clean, distorted cubic TaN(100) surface, surface Ta atom (bonded to 5 N; 0.7 Å below the surface's top heavy atom; one of 16 alike); RPBE ΔSCF on r2SCAN+rVV10 geometries (remark: its lab check passed, but had no case like this; the thin slab distorts; the surface is metastable, as it has a lower form; the slab is probably too thin, so it may be 0.4 eV off); Ta 4f7/2 binding energy shift relative to the substrate peak: -0.24 eV